Computed values

NaAgOsBr6 in P-31c; r²SCAN+rVV10; separation of the two highest valence bands in the VBM spin channel 0.32 eV
tetragonal tungsten bronze Ta$_4$ZrBa$_3$O$_{15}$; r2SCAN; Ba 5p PDOS per atom integrated over occupied states 5.9; centroid of the occupied Ba 5p PDOS (E$_{VBM}$ = 0) -10.86 eV; Zr 4d PDOS per atom integrated over occupied states 1.8; centroid of the occupied Zr 4d PDOS (E$_{VBM}$ = 0) -3.16 eV; Ta 5d PDOS per atom integrated over occupied states 2.3; centroid of the occupied Ta 5d PDOS (E$_{VBM}$ = 0) -3.99 eV
Sn$_2$RhMg$_4$ in Cmmm, No. 65; r2SCAN; imaginary part of the interband dielectric function at 3 eV 16; imaginary part of the interband dielectric function at 5 eV 7.2
SnV$_4$SiC$_2$ in P$\bar{6}$m2, No. 187; r2SCAN; real part of the dielectric function at 633 nm 3.4; imaginary relative permittivity (2nk) at 633 nm 19
AuBa$_2$S in Pmmn, No. 59; r²SCAN+rVV10; density of states at the Fermi level with spin-orbit coupling 0.52 per eV per atom
Al$_2$Ga$_4$Mg$_3$ in C2/m, No. 12; r2SCAN; compression modulus 59 GPa
AlZn$_2$AuY in Imm2, No. 44; r2SCAN; Zn–Zn nearest-neighbor distance 2.50 Å; shortest Au–Zn bond length 2.51 Å; shortest Zn–Al bond length 2.55 Å; shortest Y–Zn bond length 3.14 Å
Rb₂KAg₃P₂ in R3̄m, #166; r²SCAN+rVV10; electron effective mass 0.38 m_0
HfPr$_3$Tl$_3$S$_8$ in R$\bar{3}$m, No. 166; r²SCAN+rVV10 (remark: 4f levels left out); calculated min. direct gap 1.20 eV; calculated electronic band gap E$_g$ with SOC included 1.17 eV; calculated minimum direct band gap with spin-orbit coupling 1.17 eV
ZnCo$_4$Ti$_5$ in P4/mmm, No. 123; r2SCAN; E$_{form}$ -0.4 eV atom⁻¹
Mn$_2$BrCl$_5$ in Amm2, No. 38; r²SCAN+U+rVV10; shortest Mn–Cl bond length 2.40 Å; shortest Mn–Br bond length 2.55 Å
CaZnIn3 in I4mm; r2SCAN; imaginary part of the interband dielectric function at 0.5 eV 15; imaginary part of the interband dielectric function at 0.75 eV 19; imaginary part of the interband dielectric function at 1 eV 21; imaginary part of the interband dielectric function at 1.25 eV 29; imaginary part of the interband dielectric function at 1.5 eV 31; imaginary part of the interband dielectric function at 2 eV 30
NaPb2YBr8 in P2/m; r²SCAN + spin-orbit coupling; valence-band spin splitting Δ$_v$ 0.00 meV; valence-band spin-splitting coefficient α 0.00 eV Å; conduction-band spin splitting 0.00 meV; conduction band spin splitting parameter α$_c$ 0.00 eV Å
Mn$_2$PbRb$_3$F$_9$ in P$\bar{3}$m1, No. 164; r²SCAN+U; electron effective mass 2.00 m_0
Nb$_3$SeS$_3$ in P6$_3$/m, No. 176; r2SCAN; E$_{form}$ -1.2 eV atom⁻¹
Pt$_6$Sr$_2$Ge$_3$ in P$\bar{6}$2m, No. 189; r2SCAN; shortest Pt–Ge bond length 2.47 Å; shortest Sr–Pt bond length 3.10 Å
AmV$_2$P$_4$O$_{14}$ in P$\bar{1}$, No. 2; r²SCAN+U; density of states at the Fermi level with spin-orbit coupling 0.34 per eV per atom
Na$_5$SiAs$_3$ in P2$_1$/c, No. 14; r2SCAN; elastic shear modulus 16.5 GPa; modulus of elasticity 41.8 GPa; Poisson coefficient 0.27; theoretical density 2.99 g/cm^3; hydrostatic bulk modulus 29.5 GPa; A^U 0.49
Ni$_2$YLa in Pmc2$_1$, No. 26; r2SCAN; La 5d PDOS per atom integrated over occupied states 2.5; La 5d-band center vs. E$_F$ (occupied states) -2.03 eV; La 4f PDOS per atom integrated over occupied states 0.2; La 4f-band center vs. E$_F$ (occupied states) -1.50 eV; Y 4d PDOS per atom integrated over occupied states 2.0; Y 4d-band center vs. E$_F$ (occupied states) -1.90 eV
Tb₃InS₆ in Pnnm, #58; r2SCAN; average volume per atom 22 A^3/atom
BiRuLa$_3$ in P6$_3$/mmc, No. 194; r²SCAN+rVV10; Fermi-level DOS projected onto La 5d orbitals (per eV per La atom) 1.00; Fermi-level DOS projected onto La 4f orbitals (per eV per La atom) 0.11; Fermi-level DOS projected onto Ru 4d orbitals (per eV per Ru atom) 0.15; Fermi-level DOS projected onto Bi 6s orbitals (per eV per Bi atom) 0.042; Fermi-level DOS projected onto Bi 6p orbitals (per eV per Bi atom) 0.23
SnSc$_7$S$_5$ in Cmcm, No. 63; r2SCAN; mean Bader basin volume V$_{Bader}$ of Sc 12.2 Å³; mean Bader basin volume V$_{Bader}$ of Sn 39.0 Å³; mean Bader basin volume V$_{Bader}$ of S 24.8 Å³
tetragonal zircon BiVO4 in I41/amd; r²SCAN shifted to the HSE06 gap; refractive index perpendicular to the c axis at 589 nm 2.28; refractive index at 589 nm for light polarized along c 2.57; vs experimental value: BiVO4 (phase not stated): refractive index = 2.45 (single crystal, at 670 nm, mean refractive index), refractive index = 2.45 (at 670 nm, mean index)
Ti3CNS in P-3m1; r2SCAN; shortest Ti–C bond length 2.10 Å; shortest Ti–N bond length 2.13 Å; shortest Ti–S bond length 2.47 Å